DFT results

gas-phase reaction WHF5 → WF5 + H | a collision-limit estimate on CCSD(T)//PBE0-D3(BJ) (remark: not checked against measurements) | log10 of an upper bound on the high-pressure rate constant in s⁻¹ (200 °C) -4.9 | log10 of an upper bound on the high-pressure rate constant in s⁻¹ (300 °C) -1.0 | log10 of an upper bound on the high-pressure rate constant in s⁻¹ (400 °C) 1.7